First-principles data

When an interstitial Sn atom in Si-rich hydrogenated amorphous silicon nitride (a-SiN:H) containing 13 at.% H (q = +1, E_F = E_g/2 above the VBM, average of the lowest-energy sites of all cells) is calculated with r²SCAN+rVV10 on r²SCAN geometries (remark: not checked against measurements; the glass is a bond-switching model), the solution energy with respect to elemental bulk Sn is 2.29 eV and the incorporation energy relative to an isolated Sn atom is -1.10 eV. When a pair made of Ni in an interstitial position and substitutional Se (Ni_i–Se_Si) in diamond cubic silicon (spin-polarized, total moment 1 μB at charge state +1 and 0 μB at charge state 0) is calculated with HISS (remark: such values missed their lab check), the relaxation energy in charge state +1, from the equilibrium geometry of charge state 0 is 0.07 eV, the Huang–Rhys factor for lattice relaxation after the charge-state change 0 → +1, evaluated in charge state +1 is 4.5, the energy of the effective phonon mode at charge +1, 1D configuration coordinate for the +1/0 transition is 16 meV, the relaxation energy in charge state 0, from the equilibrium geometry of charge state +1 is 0.05 eV, the Huang–Rhys factor for lattice relaxation after the charge-state change +1 → 0, evaluated in charge state 0 is 4.4 and the energy of the effective phonon mode at charge 0, 1D configuration coordinate for the +1/0 transition is 12 meV. When a pair made of Mg at the Ti position and F at the O position (Mg_Ti–F_O) in tetragonal strontium titanate (0 charge state, total spin 1/2, on the oxygen site whose 4 Sr and 2 Ti neighbors are on average 2.49 Å away, approximate point group C1) is calculated with PBEsol on HSE06 geometries (remark: this charge is never the stable one; some of the distortion may be the host's own), the summed spin population Σρ(F) is 0.00 electrons, the summed spin population Σρ(Mg) is 0.00 electrons, the summed spin population Σρ(O) is 1.07 electrons, the summed spin population Σρ(Sr) is -0.01 electrons and the summed spin population Σρ(Ti) is -0.06 electrons. When Cd at the Ga position (Cd_Ga) in zinc-blende gallium antimonide [F-43m] is calculated with HSE06 (remark: not checked against measurements), the q_max (stable charge states) is 0.00 e and the q_min (lowest stable charge state) is -1 e. We ran optB88-vdW//rev-vdW-DF2 on CH2 on Mo(110) with 10.7 preadsorbed F atoms per nm² (1.12 nm² of surface per periodic cell) (remark: the same calculation in rev-vdW-DF2 missed its lab check on clean surfaces; the layer rearranges into a higher form than its reference, and a lower one may exist; the layer has a lower arrangement that the search missed) and found that its energy of formation from CH4(g) and H2(g) is 0.52 eV and its change in adsorbate binding energy from the clean surface (positive = weakened, negative = strengthened) is 0.22 eV. We ran DD-r²SCAN on an O-site vacancy (V_O) in C-type scandium oxide (spin-polarized, total moment 0 μB at charge state +2 and 1 μB at charge state +1) (remark: such values missed their lab check) and found that its vertical PL energy, conduction band electron captured by the defect at q = +2 is 1.64 eV, its vertical absorption energy for exciting an electron from the defect at charge +1 to the conduction band is 3.98 eV, its vertical emission energy for radiative hole capture at charge state +1 is 2.73 eV and its vertical hole photoionization energy of the defect in charge state +2 is 5.07 eV. We ran r²SCAN+rVV10 on the band of the bend of NH bonded to two Si (the 2nd highest in wavenumber of 3 such; one mode per cell) at the reacting site after the step N-H* + SiMe3Cl → N-SiMe2Cl* + CH4 on β-phase Si3N4 (0001) surface with areal densities of 6.0 NH2/nm² and 6.0 NH/nm² (cell covering 1.5 square nanometres) (remark: not checked against measurements; the product may have lower forms) and found that its IR intensity per cell with the field normal to the surface is 0.4 km/mol. When V_O + H near the interface of a-SiO2 on a-InGaZnO4 (a-SiO2 side of interface 2, d = 5.6 Å) is calculated with HSE06 (remark: one site in one model; the passivant doesn't stay bonded at the defect; this method missed its lab check), the defect level (+3/+1) above E_V of a-InGaZnO4 is 1.90 eV. When an ordered monolayer of the carboxylic acid C7H6O2 (R-COOH → RCOO* + H*, R = phenyl, H* on a surface anion) on uncoated MgO(100) substrate (coverage 3.25 molecules nm⁻², 2 per surface cell) is calculated with rev-vdW-DF2, the average number of bonds anchoring the adsorbate to the surface is 2 per molecule and the average distance from the adsorbate's O to the surface Mg atoms it is bonded to is 2.09 Å. When an O vacancy near the interface in Hf0.5Zr0.5O2/SiO2/Si(001) (interface 2, first SiO2/Hf0.5Zr0.5O2 contact, 0.1 Å inside a-Hf0.5Zr0.5O2) is calculated with HSE06 (remark: one site in one model; the defect moves or rebonds away from this site; includes a wider rearrangement of the stack; a lower state of another sort isn't counted; a lower structure may be missing; this method missed its lab check), the Fermi energy relative to the Si VBM at which charge states +2 and 0 are equally stable is 0.78 eV. When a pair made of F in an interstitial position and Ca at the Ga position (F_i–Ca_Ga) in wurtzite gallium nitride [P63mc] (charge -1, spin 1/2, about C1 symmetry, nucleus: Ga with 4 N at 1.89 to 1.94 Å, 1.89 Å from the atom with the most spin) is calculated with PBEsol on HSE06 geometries (remark: the isotropic part lacks core polarization), the A_iso(⁶⁹Ga) is -87.9 MHz and the b(⁶⁹Ga) (axial hf term, A∥ = a + 2b) is 5.07 MHz. When the gas-phase oxidative addition IrCp(CO) + GeH4 → IrH(GeH3)Cp(CO) is calculated with ωB97X-D3(BJ), the r(Ge···H) in the product (cleaved bond) is 2.60 Å, the Mayer bond order between the formerly bonded Ge and H atoms in the product is 0.07, the newly formed Ir–Ge bond distance in the product is 2.42 Å, the Ir-Ge Mayer BO (bond formed, product) is 0.87, the newly formed Ir–H bond distance in the product is 1.58 Å and the Ir-H Mayer BO (bond formed, product) is 0.84.